DFT results

## C$_{4}$O$_{2}$Se$_{4}$ (space group P2$_{1}$/c, no. 14)
r²SCAN+D3(BJ) results
electron band mass: 2.28 mₑ

## AuCuZn2 (space group Pmmn), -2.4% biaxial strain in the (001) plane, other dimensions held
HSEsol results
theoretical E$_{g}$: 0.00 eV